First-principles data

| formula | space group | theory | result |
|---|---|---|---|
| Rb3AlO3 | C2/m | r²SCAN+SOC | energy separation of the spin-split valence bands 0.00 meV; valence-band spin-splitting coefficient α 0.00 eV Å; spin-orbit-induced spin splitting in the conduction band 0.00 meV; coefficient α of the linear-in-k spin splitting in the conduction band 0.00 eV Å |
| PbCPH6Br3 | Pm | r²SCAN+SOC | energy separation of the spin-split valence bands 35 meV; valence-band spin-splitting coefficient α 0.88 eV Å; conduction-band split-off energy 1.66 eV; spin-orbit-induced spin splitting in the conduction band 140 meV; coefficient α of the linear-in-k spin splitting in the conduction band 1.9 eV Å |
| Ca5P3F | P63/mcm | r²SCAN+SOC | energy separation of the spin-split valence bands 0.00 meV; valence-band spin-splitting coefficient α 0.00 eV Å; spin-orbit-induced spin splitting in the conduction band 0.00 meV; coefficient α of the linear-in-k spin splitting in the conduction band 0.00 eV Å |
| PdY2Te3 | Pnma | r²SCAN+SOC | energy separation of the spin-split valence bands 0.00 meV; valence-band spin-splitting coefficient α 0.00 eV Å; spin-orbit-induced spin splitting in the conduction band 0.00 meV; coefficient α of the linear-in-k spin splitting in the conduction band 0.00 eV Å |
| Mo3U3Cs4O20 | P1 | r²SCAN+SOC | energy separation of the spin-split valence bands 39 meV; valence-band spin-splitting coefficient α 0.23 eV Å; spin-orbit-induced spin splitting in the conduction band 32 meV |
| Ag2HgGeTe3Se | Cm | r²SCAN+SOC | energy separation of the spin-split valence bands 22 meV; valence-band spin-splitting coefficient α 1.4 eV Å; spin-orbit-induced spin splitting in the conduction band 21 meV; coefficient α of the linear-in-k spin splitting in the conduction band 0.70 eV Å |
| V2O5 | P21/c | r²SCAN+SOC | energy separation of the spin-split valence bands 0.00 meV; valence-band spin-splitting coefficient α 0.00 eV Å; spin-orbit-induced spin splitting in the conduction band 0.00 meV; coefficient α of the linear-in-k spin splitting in the conduction band 0.00 eV Å |
| BiSr2Cs2P | P4mm | r²SCAN+SOC | energy separation of the spin-split valence bands 0.00 meV; spin-orbit-induced spin splitting in the conduction band 0.00 meV; coefficient α of the linear-in-k spin splitting in the conduction band 0.14 eV Å |
| AlMgKF6 | Imma | r²SCAN+SOC | energy separation of the spin-split valence bands 0.00 meV; valence-band spin-splitting coefficient α 0.00 eV Å; spin-orbit-induced spin splitting in the conduction band 0.00 meV; coefficient α of the linear-in-k spin splitting in the conduction band 0.00 eV Å |
| ThCeCa2P4 | P2/m | r²SCAN+SOC | energy separation of the spin-split valence bands 0.00 meV; valence-band spin-splitting coefficient α 0.00 eV Å; spin-orbit-induced spin splitting in the conduction band 0.00 meV; coefficient α of the linear-in-k spin splitting in the conduction band 0.00 eV Å |
| HfCaNa2Se4 | P2/m | r²SCAN+SOC | energy separation of the spin-split valence bands 0.00 meV; valence-band spin-splitting coefficient α 0.00 eV Å; spin-orbit-induced spin splitting in the conduction band 0.00 meV; coefficient α of the linear-in-k spin splitting in the conduction band 0.00 eV Å |
| ScYBa2Te5 | Cmc2_1 | r²SCAN+SOC | energy separation of the spin-split valence bands 0.00 meV; valence-band spin-splitting coefficient α 0.13 eV Å; spin-orbit-induced spin splitting in the conduction band 0.00 meV |
| ZnHgP2O7 | C2 | r²SCAN+SOC | energy separation of the spin-split valence bands 5 meV; valence-band spin-splitting coefficient α 0.09 eV Å; spin-orbit-induced spin splitting in the conduction band 0.00 meV |
| C18H17N3S2 | P2_1 | r²SCAN+SOC | energy separation of the spin-split valence bands 0.00 meV; spin-orbit-induced spin splitting in the conduction band 0.00 meV |
| ordered Hg0.8Cd0.2S | P3m1 | r²SCAN+SOC | energy separation of the spin-split valence bands 15 meV; valence-band spin-splitting coefficient α 1.4 eV Å; spin-orbit-induced spin splitting in the conduction band 6 meV; coefficient α of the linear-in-k spin splitting in the conduction band 1.0 eV Å |
| SnCoCuS4 | Imma | r²SCAN+SOC | energy separation of the spin-split valence bands 0.00 meV; valence-band spin-splitting coefficient α 0.00 eV Å; spin-orbit-induced spin splitting in the conduction band 0.00 meV; coefficient α of the linear-in-k spin splitting in the conduction band 0.00 eV Å |
| InOF | Pmmn | r²SCAN+SOC | energy separation of the spin-split valence bands 0.00 meV; valence-band spin-splitting coefficient α 0.00 eV Å; spin-orbit-induced spin splitting in the conduction band 0.00 meV; coefficient α of the linear-in-k spin splitting in the conduction band 0.00 eV Å |
| Sn2Ba3O7 | Cmmm | r²SCAN+SOC | energy separation of the spin-split valence bands 0.00 meV; valence-band spin-splitting coefficient α 0.00 eV Å; spin-orbit-induced spin splitting in the conduction band 0.00 meV; coefficient α of the linear-in-k spin splitting in the conduction band 0.00 eV Å |
| PbRb2F4 | Pbam | r²SCAN+SOC | energy separation of the spin-split valence bands 0.00 meV; valence-band spin-splitting coefficient α 0.00 eV Å; spin-orbit-induced spin splitting in the conduction band 0.00 meV; coefficient α of the linear-in-k spin splitting in the conduction band 0.00 eV Å |
| HgPbK2Br6 | R3 | r²SCAN+SOC | energy separation of the spin-split valence bands 0.00 meV; valence-band spin-splitting coefficient α 0.08 eV Å; spin-orbit-induced spin splitting in the conduction band 0.00 meV; coefficient α of the linear-in-k spin splitting in the conduction band 0.09 eV Å |
| Li2RbIBr2 | P2_1/m | r²SCAN+SOC | energy separation of the spin-split valence bands 0.00 meV; valence-band spin-splitting coefficient α 0.00 eV Å; spin-orbit-induced spin splitting in the conduction band 0.00 meV; coefficient α of the linear-in-k spin splitting in the conduction band 0.00 eV Å |
| CaC2 | R-3m | r²SCAN+SOC | energy separation of the spin-split valence bands 0.00 meV; valence-band spin-splitting coefficient α 0.00 eV Å; spin-orbit-induced spin splitting in the conduction band 0.00 meV; coefficient α of the linear-in-k spin splitting in the conduction band 0.00 eV Å |
| C17H9Cl2NO3Pb | P-1 | r²SCAN+SOC | energy separation of the spin-split valence bands 0.00 meV; valence-band spin-splitting coefficient α 0.00 eV Å; spin-orbit-induced spin splitting in the conduction band 0.00 meV; coefficient α of the linear-in-k spin splitting in the conduction band 0.00 eV Å |
| K2SeS2 | Cmc2_1 | r²SCAN+SOC | energy separation of the spin-split valence bands 1 meV; spin-orbit-induced spin splitting in the conduction band 0.00 meV; coefficient α of the linear-in-k spin splitting in the conduction band 0.20 eV Å |
| Y3GeO8H3 | P2_1/m | r²SCAN+SOC | energy separation of the spin-split valence bands 0.00 meV; valence-band spin-splitting coefficient α 0.00 eV Å; spin-orbit-induced spin splitting in the conduction band 0.00 meV; coefficient α of the linear-in-k spin splitting in the conduction band 0.00 eV Å |
| IrSCl | P3m1 | r²SCAN+SOC | energy separation of the spin-split valence bands 340 meV; spin-orbit-induced spin splitting in the conduction band 340 meV |
| Cd2Rb2Po2S | C2/m | r²SCAN+SOC | energy separation of the spin-split valence bands 0.00 meV; valence-band spin-splitting coefficient α 0.00 eV Å; spin-orbit-induced spin splitting in the conduction band 0.00 meV; coefficient α of the linear-in-k spin splitting in the conduction band 0.00 eV Å |
| Cs2As3 | Fmmm | r²SCAN+SOC | energy separation of the spin-split valence bands 0.00 meV; valence-band spin-splitting coefficient α 0.00 eV Å; spin-orbit-induced spin splitting in the conduction band 0.00 meV; coefficient α of the linear-in-k spin splitting in the conduction band 0.00 eV Å |
| SiH4Se | Amm2 | r²SCAN+SOC | energy separation of the spin-split valence bands 0.00 meV; spin-orbit-induced spin splitting in the conduction band 0.00 meV; coefficient α of the linear-in-k spin splitting in the conduction band 0.21 eV Å |
| Ce2Ac2O7 | Fd-3m | r²SCAN+SOC | energy separation of the spin-split valence bands 0.00 meV; valence-band spin-splitting coefficient α 0.00 eV Å; spin-orbit-induced spin splitting in the conduction band 0.00 meV; coefficient α of the linear-in-k spin splitting in the conduction band 0.00 eV Å |
| CdTlF3 | R3c | r²SCAN+SOC | energy separation of the spin-split valence bands 0.00 meV; spin-orbit-induced spin splitting in the conduction band 0.00 meV |
| Ra3TeSe2 | P-3m1 | r²SCAN+SOC | energy separation of the spin-split valence bands 0.00 meV; valence-band spin-splitting coefficient α 0.00 eV Å; spin-orbit-induced spin splitting in the conduction band 0.00 meV; coefficient α of the linear-in-k spin splitting in the conduction band 0.00 eV Å |